Computed values

reaction Sc(cyclo[C(CH2)CHCHCHCH])(MeCp)* → Sc(MeCp)* + cyclo[C(CH2)CHCHCHCH]* on Sc/Si-terminated ScSi(010) (axes c < a < b) by harmonic transition-state theory on rev-vdW-DF2 (remark: this method missed its lab check on barriers; DFT didn't follow the whole path) → log10 of the rate constant of the forward reaction in s⁻¹ at 200 °C -2.7, log10 of the rate constant of the forward reaction in s⁻¹ at 300 °C 0.2, log10 of the rate constant of the forward reaction in s⁻¹ at 400 °C 2.3, log10(k_rev/s⁻¹) at 300 °C, per site at unit coverages 6.4
reaction Rh(cod)(Cp)* → Rh(cyclo[CCHCHCHCH])(cod)* + H* on Rh(211) precovered with 1.1 (Cp) per nm², 1.78 nm² cell, cod: 1,5-cyclooctadiene by harmonic transition-state theory on r²SCAN+rVV10//rev-vdW-DF2 (remark: the same calculation in rev-vdW-DF2 missed its lab check on clean surfaces' barriers; an adsorbate's ring lies on the surface, and has nearly left its metal; the slab's lower magnetic state isn't used; may be too fast, as any rise to the separated fragments isn't counted) → log10 of the rate constant of the forward reaction in s⁻¹ at 200 °C 10.0, log10 of the rate constant of the forward reaction in s⁻¹ at 300 °C 10.7, log10 of the rate constant of the forward reaction in s⁻¹ at 400 °C 11.1